Simulation summary

monoclinic SnGeO₄ (P2₁/c), (010) surface, 9.8 Å thin film / HSE06@PBE / electron affinity: 6.2 eV
CdI2-type hafnium diselenide, nanosheet, 1-layer slab / DFT-LDA / electron affinity: 5.3 eV